Computed values

When an O atom (bonded to 1 In and 2 Zn; 3.68 Å from the defect) at interstitial H (charge -1; as a hydroxyl; nearest metals Zn at 2.2 Å, Ga at 2.2 Å, Ga at 2.6 Å, Zn at 2.8 Å and In at 3.1 Å) in amorphous InGaZnO4 is calculated with HSE06 on r2SCAN geometries (remark: such values missed their lab check; a learned potential made the glass; metals trap two of the electrons, and in HSE06 such forms are almost never as stable as charge +1; includes a lasting rearrangement of the glass), the ¹⁷O QCC (C_Q) is 6.21 MHz.